Calculated properties

RPBE//rev-vdW-DF2 gives CH2C(O)CHC(CH)O(a) → CHC(O)CHC(CH)O(a) + H(a) on the Ir(100) facet an activation barrier from the adsorbed reactant of 0.55 eV.

rev-vdW-DF2 gives the reaction Sc(Me-amd)3* → Sc(CH3NC(CH3)NCH2)(Me-amd)2* + H* on Al/Sc-terminated Al3Sc(111) precovered with 10.3 Sc per nm² (2.03 nm² cell, Me-amd: N,N'-dimethylacetamidinate) (remark: this method missed its lab check on clean surfaces' barriers; the surface itself rearranges; the barrier may be too high, as the path starts above the reactants' lowest state) an activation barrier from the adsorbed reactant of 0.61 eV.

RPBE//rev-vdW-DF2 gives CH2C(C)CH2* → CH2C(C)CH* + H* on Al/Cu-terminated η2-CuAl(001) (axes b < c < a) an activation barrier from the adsorbed reactant of 2.04 eV.

RPBE//rev-vdW-DF2 predicts that the reaction SiH3CH3* → SiH2CH3* + H* on Mo/Si-terminated tetragonal MoSi2(110) (remark: an earlier saddle may be higher) has an activation barrier from the adsorbed reactant of 0.02 eV and an energy of the transition state relative to the gas-phase reactant of -0.51 eV.

optB88-vdW//rev-vdW-DF2 predicts that the reaction Rh(cod)(Cp)* → Rh(cyclo[CH2CH2CHCHCH2CHCHCH])(Cp)* + H* on Rh(211) (cod: 1,5-cyclooctadiene) (remark: the same calculation in rev-vdW-DF2 missed its lab check; an adsorbate's ring lies on the surface, and has nearly left its metal) has an activation barrier from the adsorbed reactant of 0.51 eV.

RPBE//rev-vdW-DF2 predicts that the elementary step SiH2I2(ads) → SiH2I(ads) + I(ads) on CH2CHCH2-precovered (2.9 nm⁻²) δ-Ni2Si(100) with Ni termination, indexed in the b < a < c setting (1.05 nm² cell) (remark: the layer rearranges into a higher form than its reference, and a lower one may exist; it may split as it lands; the barrier may be too high, as the path starts above the reactants' lowest state; the saddle has no imaginary mode on a rigid slab; the barrier may be too low, as DFT didn't follow the whole path) has an activation barrier from the adsorbed reactant of 1.27 eV.

rev-vdW-DF2 predicts that the reaction Hf(N(CH3)2)2Cp(NH)* → Hf(N(CH3)2)2CpN* + H* on Hf/N-terminated HfN(100) (remark: this method missed its lab check) has an activation barrier from the adsorbed reactant of 2.10 eV.

r2SCAN+rVV10//rev-vdW-DF2 predicts that the reaction Ru(C6H6)(chd)* → Ru(C6H6)* + chd* on Ru(0001) precovered with 3.8 NH per nm² (1.59 nm² cell, chd: 1,3-cyclohexadiene) (remark: the same calculation in rev-vdW-DF2 missed its lab check on clean surfaces' barriers; only an estimate, as no saddle converged) has an activation barrier from the adsorbed reactant of 4.18 eV and an energy of the transition state relative to the gas-phase reactant of 2.69 eV.

RPBE//rev-vdW-DF2 gives the reaction Mo(PhEt)2* → Mo(PhEt)* + PhEt* on Mo(110) precovered with 4.6 O per nm² (1.75 nm² cell, PhEt: ethylbenzene) (remark: the path may rise further; only an estimate, as no saddle converged; the reactant is unbound in this method, so this means little) an activation barrier from the adsorbed reactant of 0.83 eV.

RPBE//rev-vdW-DF2 gives cleavage of the ring–SiCl2 bond in cyclo[C(CH2CH3)(SiCl2)CHCHCHCH]*, giving (EtCp)* and SiCl2*, on the (010) face of NiSi terminated by Ni/Si (axes b < a < c) (remark: may include a sideways shift of the top layer, which this method favours) an activation barrier from the adsorbed reactant of 1.06 eV.

r2SCAN+rVV10//rev-vdW-DF2 gives the surface step CH3N(CH2)CH2CH(CH3)O* → CH3NCH2CH(CH3)O* + CH2* on aluminum/copper-terminated θ-CuAl2(101) (remark: the same calculation in rev-vdW-DF2 missed its lab check; the surface itself rearranges) an activation barrier from the adsorbed reactant of 1.09 eV.

r2SCAN+rVV10//rev-vdW-DF2 predicts that the reaction Ni(CH2CHCH2)2* → Ni(CH2CHCH2)(CH2CHCH)* + H* on Al/Ni-terminated NiAl(110) precovered with 2.1 CH3CH(CH2)CH3 per nm² (0.94 nm² cell) (remark: the same calculation in rev-vdW-DF2 missed its lab check on clean surfaces' barriers) has an activation barrier from the adsorbed reactant of 0.60 eV, an energy of the transition state relative to the gas-phase reactant of -0.71 eV and an energy of the transition state less that on the clean surface, both relative to the gas of -0.18 eV.

r2SCAN+rVV10//rev-vdW-DF2 gives the reaction Ti(CH3)(NH3)Cp2* → Ti(NH3)Cp2* + CH3* on N/Ti-terminated TiN(100) (remark: the same calculation in rev-vdW-DF2 missed its lab check; only an estimate, as no saddle converged) an activation barrier from the adsorbed reactant of 0.60 eV.

rev-vdW-DF2 predicts that the reaction Ti(cyclo[CCHCHCHCH])Cl3* → TiCl3* + cyclo[CCHCHCHCH]* on Si/Ti-terminated Ti5Si3(0001) (remark: this method missed its lab check; a bond is so stretched that an adsorbate may be little more than its pieces; the program warned about an electronic state) has an activation barrier from the adsorbed reactant of 0.37 eV.

r2SCAN+rVV10//rev-vdW-DF2 gives the reaction CH3CCH* → CH2CCH* + H* on Al-terminated Ni2Al3(10-11) (remark: the same calculation in rev-vdW-DF2 missed its lab check) an activation barrier from the adsorbed reactant of 1.10 eV and an energy of the transition state relative to the gas-phase reactant of -1.70 eV.

r2SCAN+rVV10//rev-vdW-DF2 predicts that the reaction Ti(CH3)2Cp2* → Ti(CH3)2(Cp)* + (Cp)* on Si/Ti-terminated C54-TiSi2(131) (axes a < b < c) (remark: the same calculation in rev-vdW-DF2 missed its lab check; only an estimate, as no saddle converged) has an activation barrier from the adsorbed reactant of 1.24 eV and an energy of the transition state relative to the gas-phase reactant of -0.76 eV.

RPBE//rev-vdW-DF2 gives SiF3N(CH3)2* → N(CH3)2* + SiF3* on HfSi(210) (Si-term., b < c < a) (remark: DFT didn't follow the whole path; the reactant is unbound in this method, so this means little) an activation barrier from the adsorbed reactant of 0.61 eV.

r2SCAN+rVV10//rev-vdW-DF2 predicts that the Al(CH3)2Cl* → Al(CH3)2* + Cl* elementary reaction on Al-terminated Al3Ta ((110) facet) with an Cl precoverage of 8.6 per nm² (1.4 nm² cell) (remark: the same calculation in rev-vdW-DF2 missed its lab check on clean surfaces' barriers; the surface itself rearranges; an adsorbed state may be short-lived; the layer has a lower arrangement that the search missed; the layer rearranges into a higher form than its reference, and a lower one may exist; may include a further rebuilding of the surface; the reactant is unbound in this method, so this means little) has an activation barrier from the adsorbed reactant of 1.31 eV.

rev-vdW-DF2 predicts that dissociation of adsorbed MoO2Cl2 into MoO2Cl* and Cl* on Si-terminated Mo3Si(110) bearing 3.7 N(CH3)2 per nm² (1.35 nm² cell) (remark: this method missed its lab check on clean surfaces' barriers; the layer rearranges into a higher form than its reference, and a lower one may exist; the search may have missed a lower arrangement of the layer) has an activation barrier from the adsorbed reactant of 0.62 eV, an energy of the transition state relative to the gas-phase reactant of -1.91 eV and an energy of the transition state less that on the clean surface, both relative to the gas of 0.76 eV.

r2SCAN+rVV10//rev-vdW-DF2 gives loss of CH3 from adsorbed Ta(CH3)3Cl2, giving Ta(CH3)2Cl2* and CH3*, on Si-terminated TaSi2(10-12) already carrying 3.9 N(CH3)2 per nm² (1.53 nm² cell) (remark: the same calculation in rev-vdW-DF2 missed its lab check on clean surfaces' barriers; the layer rearranges into a higher form than its reference, and a lower one may exist; getting through the layer probably has a higher barrier) an activation barrier from the adsorbed reactant of 2.21 eV and an energy of the transition state relative to the gas-phase reactant of 1.65 eV.

optB88-vdW//rev-vdW-DF2 predicts that the elementary step SiBrCH3* + * → SiCH3* + Br* on Mo5Si3(110) with Si termination (remark: the same calculation in rev-vdW-DF2 missed its lab check) has an activation barrier from the adsorbed reactant of 0.52 eV.

rev-vdW-DF2 predicts that HCl* → Cl* + H* on Si-terminated CoSi2(111) with 9.9 Cl/nm² preadsorbed (1.12 nm² cell) (remark: this method missed its lab check on clean surfaces' barriers; the surface itself rearranges; the layer rearranges into a lower form than its reference; the layer has a lower arrangement that the search missed; counts from the reactant's rearranged layer; may include a further rebuilding of the surface) has an activation barrier from the adsorbed reactant of 1.09 eV.

optB88-vdW//rev-vdW-DF2 predicts that the reaction Al(CH3CH(CH2)CH3)2(MeCp)* → Al(CH3CH(CH2)CH3)(MeCp)* + CH3CH(CH2)CH3* on Al-terminated D023-ZrAl3(110) (remark: the same calculation in rev-vdW-DF2 missed its lab check) has an activation barrier from the adsorbed reactant of 0.08 eV and an energy of the transition state relative to the gas-phase reactant of -1.34 eV.

r2SCAN+rVV10//rev-vdW-DF2 predicts that the reaction CH3* → CH2* + H* on Si-terminated MnP-type RhSi(011) (axes b < a < c) precovered with 8.8 CH3 per nm² (1.58 nm² cell) (remark: the same calculation in rev-vdW-DF2 missed its lab check on clean surfaces' barriers; the layer rearranges into a lower form than its reference; the layer has a lower arrangement that the search missed; counts from the reactant's rearranged layer; the search may have missed a lower arrangement of the layer) has an activation barrier from the adsorbed reactant of 0.83 eV.